Calculated properties

PBEsol ΔSCF on r2SCAN+rVV10 geometries predicts that a surface O atom (bonded to 2 Zn, and to Sn of the adsorbate; 0.2 Å above the adsorbate-free surface's top heavy atom) beside the adsorbed product of the step O-H* + SnMe(NMe2)3 → O-SnMe(NMe2)2* + HNMe2 on hydroxylated (0001) slab of wurtzite ZnO (bridging OH: 5.6 nm⁻²) (coverage 0.92 per nm²) (remark: its lab check passed, but had no case like this; the slab has an unscreened polarization field; the slab's own field lowers the top's lines by roughly 0.2 eV against the substrate's; the product may have lower forms) has an O 1s binding energy (referenced to the vacuum level of the adsorbate-free surface, calibrated to one measured line) of 532.55 eV and a ΔBE(O 1s) vs. the substrate peak of -0.97 eV.
CCSD(T)//ωB97X-D3(BJ) gives the gas-phase dissociation MgCp(NHMe) → MgCp + NHMe (remark: not checked against measurements) a dissociation energy at 0 K of 3.21 eV.
LAK on r2SCAN geometries gives Zn$_2$SnO$_4$ (P$_{4122}$) with Ga/(Ga+Zn) = 3.12% (7.7×10²⁰ cm⁻³) (periodic array of neutral dopants, site beside 6 O, at the undoped r2SCAN lattice, site symmetry 2, no spin-orbit coupling) (remark: the same calculation in HSE06 missed its lab check; another form is close in energy, and other methods may prefer it) a calculated band-gap change ΔE$_g$ for jellium electron doping of the pure host to the same carrier concentration of -0.004 eV, an absorption-edge upshift ΔE (undoped host + jellium, same electron concentration n) of 0.940 eV, an electron optical mass in the jellium-doped pure host at equal carrier density of 0.399 m_e and a bare plasma energy of the jellium-doped host at the same electron density of 1.63 eV.
r2SCAN predicts that a Ga atom (bonded to 4 O; 3.58 Å from the defect) at an O vacancy holding one H (charge -1; as H on metal; the missing O was bonded to 4 Zn; nearest metals Zn at 1.6 Å, Zn at 1.8 Å, Zn at 1.8 Å, Zn at 2.3 Å and Zn at 3.1 Å) in a-InGaZnO (In:Ga:Zn = 1:3:6) (remark: such values missed their lab check; a learned potential made the glass; metals trap two of the electrons, and in HSE06 such forms are almost never as stable as charge +1) has a ⁷¹Ga quadrupolar coupling constant C_Q of 16.3 MHz and an asymmetry η$_Q$ of the quadrupole coupling tensor of 0.47.